DFT results

Within r2SCAN+rVV10, KNaTe in No. 62 is found to have a free path beyond which half of the heat is carried at 300 K by the Boltzmann equation in r2SCAN of 20.7 nm, a mean lattice thermal conductivity with one isotope of each element at 300 K by the Boltzmann equation in r2SCAN of 1.37 W/(m K), a share of the heat-carrying phonons' scattering that is by four-phonon collisions at 300 K by the Boltzmann equation in r2SCAN of 10 % and a lattice thermal conductivity in its best direction at 300 K by the Boltzmann equation in r2SCAN of 1.56 W/(m K).